DFT results

The etch step (*O)SiF3 + CF2(g) → SiF3-CF2-*O (CF2 inserting into the Si-O back bond; once the site has reacted with 1 HF) on silanol-terminated alpha-quartz SiO2 (0001) surface, 9.7 OH nm⁻², all geminal (1.44 nm^2 surface supercell) was studied in rev-vdW-DF2//r²SCAN+rVV10 (remark: not checked against measurements), where its energy of adsorption before the reaction step (negative if bound) equals -0.35 eV and its reaction energy with the separated reactants as the zero of energy equals -0.59 eV. the gas-phase reaction (SiF3)2O⁻ → SiF3OSiF2 + F⁻ (parent molecule: hexafluorodisiloxane) was studied in ωB97M-V//ωB97X-D3(BJ) (remark: not checked against measurements; the ion is at best metastable), where its ΔE_diss(0 K) equals 3.64 eV. Within r²SCAN+rVV10, XeF2(ads) on a-HfO2, OH site density 6.7 /nm² (intact molecule, surface coverage 0.84 nm^-2) (remark: one small patch, and a learned potential made the glass; at best metastable, as a reacted form is lower in r2SCAN+rVV10) is found to have a surface distortion energy of 0.16 eV, a deformation energy of the adsorbate of 0.02 eV, an adsorbate-surface interaction energy E_int at the adsorbed geometry of -0.92 eV, a ΔEc,nl on adsorption (nonlocal dispersion term) of -0.31 eV, a ΔE_ZPE on adsorption of 0.02 eV and a highest adsorbate harmonic frequency of 516 cm⁻¹. Within r²SCAN+rVV10 on rescaled PBEsol geometries, the solute element Mn at the (111)-oriented free surface of Cu (Fm-3m) (Mn adatom at an fcc hollow site on the terrace, unreconstructed vicinal (557) surface, A-type steps, terrace width 12.4 Å, one Mn per 7.6 Å of step length) is found to have a magnetic moment on the Mn atom of 4.4 μB.